Calculated properties

SiMe3Cl adsorbed on amorphous SiO2 with 4.1 OH per nm², undissociated, 0.69 molecules/nm²; RPA@PBEsol//r2SCAN+rVV10 (remark: not checked against measurements; one small patch, and a learned potential made the glass; the surface is metastable, as it has a lower form); E_ads (negative for stable adsorption): -0.61 eV
HCl adsorbed on clean Si(100)-(2×2), primitive cell, buckled dimers, undissociated, 0.85 molecules/nm²; RPA+rSE@PBEsol//r2SCAN+rVV10 (remark: not checked against measurements; at best metastable, as a reacted form is lower in r2SCAN+rVV10); E_ads (negative for stable adsorption): -0.33 eV
SiF2 adsorbed on fluorinated monoclinic HfO2(-111), with 18.3 F per nm², coverage 0.76 per nm², intact; RPBE-D3//r2SCAN+rVV10 (remark: not checked against measurements; the surface is metastable, as it has a lower form; a bond of the surface opens); E_ads (negative for stable adsorption): -0.43 eV
EtOH adsorbed on amorphous Al2O3 with 7.2 OH per nm², coverage 0.90 per nm², intact; ωB97M-V//r2SCAN+rVV10 (remark: not checked against measurements; one small patch, and a learned potential made the glass; the surface is metastable, as it has a lower form); E_ads (negative for stable adsorption): -1.18 eV